DFT results

| formula | symmetry | method | atomic volume [Å3/atom] |
|---|---|---|---|
| CsScHf7O16 | P1 | r²SCAN0 | 14.9 |
| YNiSi2 | Cmcm | r2SCAN | 16.1 |
| GaSiTe2 | P3m1 | r²SCAN+D4 | 29.2 |
| Zr3SnO8 | P-4m2 | HSE06 | 14.1 |
| LuMgZn2 | Fm-3m | r2SCAN | 18.6 |
| ordered Zr0.5Ti0.5NbO3N | P-1 | r2SCAN | 10.8 |
| CoNiBe6 | P4/mmm | r2SCAN | 8.3 |
| MgScAlO4 | Imma | r2SCAN | 10.7 |